Computed values

DFT (PBEsol) run on orthorhombic Ba₂SrZnS₄ in Cmmm finished: softest optical mode frequency at q = 0 (negative if unstable) = -120.4 cm^-1
DFT (PBEsol) run on tetragonal KHI₂ in I4/mcm, biaxially strained by +1.5% in the (001) plane finished: softest optical mode frequency at q = 0 (negative if unstable) = 26.80 cm^-1, average high-frequency dielectric constant = 3.610, isotropically averaged refractive index n(λ → ∞) = 1.900, extraordinary minus ordinary refractive index = -0.294
SevenNet-0 (machine-learned potential) run on RbNa2TeF in P4/mmm finished: softest optical mode frequency at q = 0 (negative if unstable) = -63.09 cm^-1
DFT (PBEsol) run on orthorhombic Ba₃Ca₄O₇ in Immm finished: softest optical mode frequency at q = 0 (negative if unstable) = -140.6 cm^-1
DFT (PBEsol) run on Hf2TaVC4 in Cmmm finished: softest optical mode frequency at q = 0 (negative if unstable) = 109.3 cm^-1
MACE-MPA-0+D3(BJ) (machine-learned potential) run on trigonal TiZr₂S₃Se₃ in P3m1 finished: softest optical mode frequency at q = 0 (negative if unstable) = 19.04 cm^-1
r2SCAN meta-GGA run on cubic Sc₆SiGeC₂ in Fm3̄m, biaxially strained by +0.8% in the (001) plane finished: softest optical mode frequency at q = 0 (negative if unstable) = 78.49 cm^-1
MACE-MPA-0 (machine-learned potential) run on GaGePb in R-3m finished: softest optical mode frequency at q = 0 (negative if unstable) = 26.36 cm^-1
DFT (PBEsol) run on orthorhombic NiTeSe in Pmn2₁ finished: softest optical mode frequency at q = 0 (negative if unstable) = 67.69 cm^-1, e-ph coupling constant = 0.446, electron mean free path (EMFP) at 300 K = 5.009 nm
DFT (PBEsol) run on rhombohedral In₃Al₂As₅ in R3m, at 2 GPa finished: softest optical mode frequency at q = 0 (negative if unstable) = 31.62 cm^-1
HSE06 hybrid DFT run on Ga3AlN3P in P3m1 finished: softest optical mode frequency at q = 0 (negative if unstable) = 86.92 cm^-1
SevenNet-0 (machine-learned potential) run on NaBaAgSnSe4 in I-4 finished: softest optical mode frequency at q = 0 (negative if unstable) = 27.33 cm^-1
DFT (PBEsol) run on tetragonal MgAg₂SbS₄ in I4̄2m finished: softest optical mode frequency at q = 0 (negative if unstable) = 38.43 cm^-1
r²SCAN+D3(BJ) run on alpha-nitrogen (N), at 3 GPa (remark: doubtful: the result may have an error that comes from the set-up or the analysis) finished: softest optical mode frequency at q = 0 (negative if unstable) = 51.87 cm^-1
MACE-MPA-0 (machine-learned potential) run on orthorhombic SnSi₂O₆ in Ima2 finished: softest optical mode frequency at q = 0 (negative if unstable) = -53.68 cm^-1
DFT (PBEsol) run on tetragonal GdFe₂Si₂ in I4/mmm, with the lattice vectors of LaFe₂Si₂ finished: softest optical mode frequency at q = 0 (negative if unstable) = 114.2 cm^-1
optB88-vdW run on MgLaGe2 in P4/mmm finished: softest optical mode frequency at q = 0 (negative if unstable) = 81.25 cm^-1
HSE06 hybrid DFT run on rhombohedral In₃Al₂P₂As₃ in R3m, (0001) plane strained biaxially by +1%, remaining dimensions unchanged finished: softest optical mode frequency at q = 0 (negative if unstable) = 39.30 cm^-1
r2SCAN meta-GGA run on rhombohedral BeHgMg₂Se₄ in R3m, with the lattice vectors of BeHgMg₂S₄ finished: softest optical mode frequency at q = 0 (negative if unstable) = -28.20 cm^-1, average high-frequency dielectric constant = 5.679, isotropically averaged refractive index n(λ → ∞) = 2.383
r2SCAN meta-GGA run on rhombohedral Nb₂AuC in R3̄m, (101̄0) plane strained biaxially by +1.5%, remaining dimensions unchanged finished: softest optical mode frequency at q = 0 (negative if unstable) = 67.85 cm^-1
PET-OMat-S (machine-learned potential) run on tetragonal Fe₂AlGe in P4/mmm finished: softest optical mode frequency at q = 0 (negative if unstable) = 144.4 cm^-1
HSE06 hybrid DFT run on monoclinic K₆Cu₂IBr₃ in C2 finished: softest optical mode frequency at q = 0 (negative if unstable) = 43.89 cm^-1
DFT (PBEsol) run on rhombohedral B₅PAsSb₃ in R3m, biaxially strained by -0.75% in the (101̄0) plane finished: softest optical mode frequency at q = 0 (negative if unstable) = 69.55 cm^-1
rVV10 run on SrClI in P3m1 finished: softest optical mode frequency at q = 0 (negative if unstable) = 89.04 cm^-1
r2SCAN meta-GGA run on monoclinic Ti₂TaW₅ in C2/m, biaxially strained by +1.5% in the (001) plane finished: softest optical mode frequency at q = 0 (negative if unstable) = 125.5 cm^-1
HSE06 hybrid DFT run on rhombohedral RbLi₂SbBr₆ in R3̄ finished: softest optical mode frequency at q = 0 (negative if unstable) = 37.64 cm^-1
HSE06 hybrid DFT run on rhombohedral Ca₂Co₃Cu in R3̄m finished: softest optical mode frequency at q = 0 (negative if unstable) = 109.1 cm^-1
r2SCAN meta-GGA run on tetragonal Pt₂SSe in P4̄m2 finished: softest optical mode frequency at q = 0 (negative if unstable) = 98.96 cm^-1
DFT (PBEsol) run on tetragonal Sc₃AgAl₂ in P4/mmm, with the lattice vectors of Sc₃CuAl₂ finished: softest optical mode frequency at q = 0 (negative if unstable) = 102.4 cm^-1
GFN1-xTB (tight binding) run on Sn3Ge2Si in Imm2 finished: softest optical mode frequency at q = 0 (negative if unstable) = 37.05 cm^-1
HSE06 hybrid DFT run on rhombohedral V₄Nb in R3̄m, at 12 GPa finished: softest optical mode frequency at q = 0 (negative if unstable) = 172.7 cm^-1
DFT (PBEsol) run on orthorhombic SiC in Imm2 finished: softest optical mode frequency at q = 0 (negative if unstable) = 243.6 cm^-1, average lattice thermal conductivity at 300 K = 203.3 W/(m·K), orientation-averaged phonon thermal conductivity at 300 K for isotopically pure material = 220.2 W/(m·K); vs measured: SiC (4H, P63mc): thermal conductivity 4.9 W/(cm K) (298 K, high purity)